We ran HSE12 on RbCaCO3F (P-6m2) and found that its computed smallest direct gap is 6.605 eV. When CdSnS2(11-20) (P6_3mc) (9.9 Å film) is calculated with LDA, the computed smallest direct gap is 1.444 eV. When Na5HCl4(100) (I4/mmm) (7.8 Å film) is calculated with HSE06, the computed smallest direct gap is 4.809 eV. We ran HSE06 on KTe(11-20) (P6_3/mmc) (5.6 Å film) and found that its computed smallest direct gap is 1.859 eV. We ran vdW-DF-cx on ordered CdS0.5Se0.5(110) (I-42d) (8.4 Å film) and found that its computed smallest direct gap is 1.678 eV. We ran r2SCAN on MgLaCuP2(11-20) (P3m1) (6.2 Å film) and found that its computed smallest direct gap is 0.886 eV. We ran LDA on MgCdZnSe3(11-20) (P3m1) (4.2 Å film) and found that its computed smallest direct gap is 2.322 eV. We ran r2SCAN on the (001) surface of Ba4Bi2S (C2/m) (8.4 Å film) and found that its computed smallest direct gap is 0.810 eV.